Tl₂BaC₂O₆ (space group R3̄m, no. 166) | DFT-r2SCAN | formation energy -1.73 eV per atom
CaCoCmO₄ (space group I4mm, no. 107) | r²SCAN+U | formation energy -2.66 eV per atom
Ca2NiPt3As4 (space group P-4m2) | DFT-r2SCAN | formation energy -0.75 eV per atom
CuYGeTe₃ (space group Pnma, no. 62) | r²SCAN+rVV10 | formation energy -0.63 eV per atom
Pd-Hg compound Pd₃Hg (space group I4/mmm, no. 139) | DFT-r2SCAN | formation energy -0.17 eV per atom
Rb₄ScU₃S₈ (rubidium scandium uranium sulfide) (space group R3̄m, no. 166) | r²SCAN+rVV10 | formation energy -1.81 eV per atom
C₁₂H₂₈Cl₂CuN₄O₁₀ (space group P1̄, no. 2) | r²SCAN+rVV10 | formation energy -0.28 eV per atom
Tl₂Hg₃F₈ (thallium mercury fluoride) (space group C2/m, no. 12) | DFT-r2SCAN | formation energy -1.67 eV per atom